Computed values

Compound; Method; Remark; Result
ZnAl2O4 (100)/Ba2SnO4 (001); r²SCAN+rVV10; -; "ideal work of separation 1.71 J m⁻²; smallest cross-interface atomic separation 1.76 Å; interface dipole Δ 2.99 eV"
ZnSnSb2 (110)/TaRuSb (110); r²SCAN+rVV10; -; "ideal work of separation 2.27 J m⁻²; smallest cross-interface atomic separation 2.63 Å; interface dipole Δ -0.08 eV"
TiSi (210)/ferroelectric orthorhombic HfO2 (100); r²SCAN+rVV10; this method failed a lab check: work of separation; ideal work of separation 1.83 J m⁻²
I4/mmm ZrH2(101) on P63/mmc LiNbO2(0001); r²SCAN+rVV10; this method failed a lab check: work of separation; ideal work of separation 0.73 J m⁻²